* ordered Cd0.875Zn0.125S (space group P3m1): DFT-r2SCAN formation energy -0.8 eV/atom